First-principles data

According to r2SCAN with HSE06 band edges, the ErZn12/CdZnTe2(001) interface (remark: this method failed its lab check; 4f levels left out) has an electron injection barrier of 0.53 eV and a hole injection barrier of 0.95 eV.

According to r2SCAN+rVV10, Ti-ended Ti2AlC(0001) with a Ta(110) overlayer has a reversible work per unit area to separate the interface into two free surfaces of 4.86 J m-2, a metal–substrate work of adhesion Wa (not exceeding 2σ_metal) of 4.86 J m-2, a contact angle (CA) of 46 deg and a metal–substrate distance of 2.50 angstrom.

According to r2SCAN+rVV10, a ZnSnAs2(100) (I-42d)/Ge(100) (Fd-3m) junction, lattice match 3 has a reversible work per unit area to separate the interface into two free surfaces of 1.24 J m-2, a distance between the closest film and substrate atoms of 2.45 angstrom and an interfacial dipole step Δ_dip of 0.11 eV.

According to r2SCAN+rVV10, a CaPtF6(01-12) (R-3)/Ba3MgNb2O9(0001) (P-3m1) junction has a work per unit area to separate the interface into two free surfaces of 0.67 J m-2, a shortest nearest-neighbor distance across the interface of 2.12 angstrom and an interface dipole (ID) of 1.34 eV.

At the r2SCAN with HSE06 band edges level, the WSi2/Si(110) interface, with segregated N (remark: this method failed its lab check) shows an electron injection barrier of 0.54 eV and a hole injection barrier of 0.57 eV.

At the HSE06 level, B-for-Si substitution at the Al/Si interface, Al(001) on Si(001) (incorporated dose: 1.69x10^14 at/cm2) (remark: a lone dopant may differ; an idealized interface; the same calculation in r2SCAN failed its lab check) shows a ΦBn of 0.97 eV and a hole Schottky barrier height of 0.18 eV.

According to r2SCAN+rVV10 with HSE06 band edges, a bilayer with CdPSe3 on top of arsenene has a barrier height for electrons going from the bottom layer to the top layer of -0.315 eV.

At the r2SCAN level, the HfSi2/GaSb(001) interface shows an interface energy of 0.74 J m-2.

According to r2SCAN, a crystalline Mo3Ta/amorphous ZrO2 stack, with 4.5 interfacial O atoms per nm² (remark: a learned potential made the glass) has a vacuum WF of the gate electrode with the dielectric removed of 5.220 eV and an unrelaxed W_sep of 3.579 J m-2.

According to r2SCAN+rVV10, CeO2(110) with a Sn(100) overlayer has a metal–substrate distance of 2.60 angstrom.

According to r2SCAN+rVV10, a Mo3Al2C(100) (P4132)/4H SiC(10-10) junction (remark: this method failed a lab check: work of separation) has a work per unit area to separate the interface into two free surfaces of 3.55 J m-2.

According to r2SCAN+rVV10, a ZnSe(110) (F-43m)/MgO(100) (Fm-3m) junction has a work per unit area to separate the interface into two free surfaces of 0.29 J m-2, a shortest nearest-neighbor distance across the interface of 2.91 angstrom and an interface dipole (ID) of 0.37 eV.

At the r2SCAN+rVV10 level, the AlGaAs2(112) (P-4m2) [zincblende (110)]/ZnGeAs2(110) (I-42d) heterointerface, lattice match 2 (remark: not checked against measurements) shows a barrier height for holes going from the film to the substrate of -0.35 eV and a barrier height for electrons going from the substrate to the film of 0.42 eV.

According to r2SCAN, the YSi/Si(001) interface, with segregated Al has an interface energy of 0.82 J m-2.

According to HSE06 + SOC, Ga0.5Al0.5Sb/GaSb, strained to InAs (110) has a barrier height for electrons going from the first layer to the second layer of -0.292 eV, a barrier height for holes going from the first layer to the second layer of -0.207 eV, a calculated band gap Eg of the first layer of 1.118 eV and a calculated band gap Eg of the second layer of 0.619 eV.

According to HSE06, P-4m2 InGaSb2(112) [zincblende (110)] on I-42d AgAlTe2(110), fit 2 (remark: not checked against measurements) has a barrier height for holes going from the film to the substrate of 0.89 eV and a barrier height for electrons going from the substrate to the film of -0.96 eV.

At the r2SCAN+rVV10 level, a K2PdCl6(100) (Fm-3m)/SrSiO3(10-1) (C2/c) junction shows a work per unit area to separate the interface into two free surfaces of 0.50 J m-2, a shortest nearest-neighbor distance across the interface of 2.62 angstrom and an interface dipole (ID) of -1.49 eV.

According to r2SCAN+rVV10 with HSE06 band edges, a Sr2Nb5O9(001) (P4/mmm)/HfSiO4(110) (I41/amd) Schottky contact (remark: this method failed a lab check: a barrier's change between two metals on one substrate) has an electron injection barrier of 1.43 eV and a hole injection barrier of 5.86 eV.

According to r2SCAN+rVV10, a Bi2S3(100) (Pnma)/AlAs(110) (F-43m) junction has a work per unit area to separate the interface into two free surfaces of 0.51 J m-2, a shortest nearest-neighbor distance across the interface of 2.39 angstrom and an interface dipole (ID) of -0.79 eV.

At the r2SCAN+rVV10 level, a Ti3O(0001) (P-31c)/SnSe2(0001) (P-3m1) junction shows a shortest nearest-neighbor distance across the interface of 2.37 angstrom and an interface dipole (ID) of -0.79 eV.

At the r2SCAN+rVV10 level, P-4m2 AlInAs2(100) [zincblende (110)] on I-42d CuAlTe2(110) shows a reversible work per unit area to separate the interface into two free surfaces of 1.38 J m-2, a distance between the closest film and substrate atoms of 2.35 angstrom and an interfacial dipole step Δ_dip of 0.05 eV.

According to r2SCAN+rVV10, a MoO2(101) (P42/mnm)/MgF2(110) (P42/mnm) junction has a shortest nearest-neighbor distance across the interface of 2.00 angstrom and an interface dipole (ID) of -1.30 eV.

According to a dielectric-dependent hybrid + SOC, β-Ga2O3/β-Al0.75In0.25GaO3 on β-Ga2O3(010) has a barrier height for electrons going from the first layer to the second layer of 0.518 eV, a calculated band gap Eg of the first layer of 5.041 eV and a calculated band gap Eg of the second layer of 5.541 eV.

According to r2SCAN+rVV10, a LaMg3(111) (Fm-3m)/CaSnF6(01-12) (R-3) junction has a shortest nearest-neighbor distance across the interface of 1.91 angstrom and an interface dipole (ID) of -1.87 eV.